Calculated properties

## K3U2TiS6 [C2/m, #12]
DFT-r2SCAN results
volume per atom: 25.2 Å^3/atom

## V2NiGe [P2_1/m, #11]
DFT-r2SCAN results
formation energy per atom: -0.33 eV/atom